At the GGA-PBEsol level, BaTiV2O8 (C2/m) shows a bulk modulus of 54 GPa.
According to LDA, TiRhP (F-43m, no. 216) has a lowest optical phonon at the zone centre (negative if imaginary) of 288.0 cm⁻¹.
According to r²SCAN, Al2Ga2SbAs3 (Pmm2, no. 25) (+1.5% isotropic strain within the (001) plane) has a computed band gap of 0.85 eV.
According to r2SCAN+D3(BJ)-ATM, BaAu5 (P6/mmm, no. 191) has a formation energy of -0.48 eV per atom.
At the r²SCAN level, LaYCN2O2 (P3m1) shows a lattice constant a of 3.859 Å, a lattice constant c of 8.302 Å, a density of 4.651 g/cm³ and a mean distance to the nearest neighbour of 1.832 Å.
According to vdW-DF2, NaK2I3 (P-3m1, no. 164) has an elastic Debye temperature of 141.6 K.
According to AK13, NaLuBi2O6 (R3) has an electron effective mass of 0.61 electron masses.
At the GGA-PBEsol level, Al2CO (P-4m2, no. 115) (+1% isotropic strain within the (001) plane) (remark: without LO-TO splitting) shows a highest zone-center phonon of 794 cm⁻¹.
At the GGA-PBEsol level, Cu2Co2PtNi (P4/mmm, no. 123) shows a density of states within about 0.4 eV of the Fermi level of 1.123 states/eV per atom, a spin polarisation near the Fermi level of -57.32 % and a largest spin moment on one atom of 1.695 μB.
According to r²SCAN, SrGaAs (P3m1, no. 156) (at the lattice parameters of SrGaSb) has a mean distance to the nearest neighbour of 2.926 Å and a mean distance from the As site to its 3 nearest neighbours of 2.777 Å.
At the Stillinger-Weber (force field) level, CdHg5S2Se4 (P1, no. 1) (-0.5% isotropic strain within the (001) plane) shows a lowest optical phonon at the zone centre (negative if imaginary) of 51.70 cm⁻¹.
According to optB86b-vdW, Pt3Rh (Pm-3m, no. 221) has a density of states within about 0.2 eV of the Fermi level of 1.859 states/eV per atom.